{"compound": "ordered Zr0.4Ti0.6N", "space_group": "R-3m", "system": "under biaxial strain of +1% in the (0001) plane", "method": "PET-MAD-S 1.6 (machine-learned potential)", "energy relative to the unstrained cell [meV/atom]": 2.550, "mean in-plane stress, positive in tension [GPa]": 3.808}
{"compound": "ordered Sn0.5Ge0.5", "space_group": "Pmm2", "system": "uniaxially strained by -3% along [010], zero transverse strain", "method": "GFN1-xTB (tight binding)", "energy relative to the unstrained cell [meV/atom]": 7.575, "uniaxial stress, positive in tension [GPa]": -2.931}
{"compound": "HfPtGe2", "space_group": "Pmn21", "system": "under biaxial strain of -2% in the (001) plane", "method": "PET-OMAD-S (machine-learned potential)", "energy relative to the unstrained cell [meV/atom]": 6.673, "mean in-plane stress, positive in tension [GPa]": -3.133}
{"compound": "ordered Ta0.75Nb0.25C", "space_group": "Cmmm", "system": "[001] axis strained uniaxially by -1.5%", "method": "PBE", "remark": "doubtful", "energy relative to the unstrained cell [meV/atom]": 4.148}